{"compound": "TiTaNb₂Co₈", "space_group": "P-4m2, #115", "system": "Sc_Nb defect, 1 in every 4 substituted", "method": "DFT (LDA)", "density of states within about 0.4 eV of the Fermi level [states/eV per atom]": 1.417, "largest spin moment on one atom [μB]": 0.001}
{"compound": "V₆CrGe", "space_group": "Pm-3, #200", "method": "DFT-r2SCAN", "density of states within about 0.4 eV of the Fermi level [states/eV per atom]": 0.881}